## Zr₂MoAu (Fm3̄m), +1% biaxial strain in the (001) plane
DFT-r2SCAN results
density of states within about 0.2 eV of the Fermi energy: 0.776 states/eV per atom
mean magnitude of the group velocity on the Fermi surface: 4.150 10⁵ m/s
strain-induced change in total energy: 2.072 meV atom⁻¹
average in-plane stress (tensile positive): 1.808 GPa